[HSE06 on r2SCAN geometries] amorphous oxide of Ga and Zn in the atomic ratio 1:5, Zn atom (bonded to 4 O; 3.35 Å from the defect) at interstitial H (charge -1; as H on metal; nearest metals Zn at 1.6 Å, Ga at 1.7 Å, Ga at 3.1 Å, Zn at 3.2 Å and Zn at 3.4 Å) (remark: such values missed their lab check; a learned potential made the glass; usually not the lowest form at this charge): electric quadrupole interaction constant C_Q(⁶⁷Zn) = -23.0 MHz
[LAK on r2SCAN geometries] amorphous oxide of Ga and Zn in the atomic ratio 1:1, Zn atom (bonded to 4 O; 3.90 Å from the defect) at an O vacancy (charge 0; the missing O was bonded to 2 Ga and 1 Zn; nearest metals Zn at 1.4 Å, Ga at 1.7 Å, Ga at 3.0 Å, Ga at 3.1 Å and Ga at 3.4 Å) (remark: such values missed their lab check; a learned potential made the glass): electric quadrupole interaction constant C_Q(⁶⁷Zn) = 36.3 MHz
[HSE06 on r2SCAN geometries] amorphous oxide of In and Zn in the atomic ratio 1:2, Zn atom (bonded to 4 O at 1.98 to 2.02 Å), sample 3, generated by quenching, no defect introduced (remark: such values missed their lab check; a learned potential made the glass): electric quadrupole interaction constant C_Q(⁶⁷Zn) = 42.8 MHz
[DFT (r2SCAN)] amorphous oxide of Ga and Zn in the atomic ratio 1:2, Zn atom (bonded to 4 O; 4.00 Å from the defect) at an O vacancy holding one H (charge -1; as H on metal; the missing O was bonded to 1 Ga and 2 Zn; nearest metals Zn at 1.4 Å, Ga at 1.6 Å, Zn at 2.3 Å, Zn at 3.2 Å and Zn at 3.3 Å) (remark: such values missed their lab check; a learned potential made the glass; metals trap two of the electrons, and in HSE06 such forms are almost never as stable as charge +1): electric quadrupole interaction constant C_Q(⁶⁷Zn) = 18.3 MHz, asymmetry parameter η of the electric field gradient tensor = 0.34
[HSE06 on r2SCAN geometries] amorphous oxide of In and Zn in the atomic ratio 1:5, Zn atom (bonded to 4 O; 3.57 Å from the defect) at interstitial H (charge -1; as H on metal; nearest metals Zn at 1.7 Å, In at 1.9 Å, Zn at 2.7 Å, Zn at 2.8 Å and Zn at 3.0 Å) (remark: such values missed their lab check; a learned potential made the glass; usually not the lowest form at this charge; includes a lasting rearrangement of the glass): electric quadrupole interaction constant C_Q(⁶⁷Zn) = 31.4 MHz